Simulation summary

orthorhombic Ni5Si in Cmmm, no. 65; DFT (r2SCAN) (remark: doubtful); volume 10.4 Å³/atom
rhombohedral H6Na4Ru in R-3c, no. 167, rhodium dopant on a ruthenium site (RhRu), 1 in 4; DFT-PBEsol; substitution energy 0.34 eV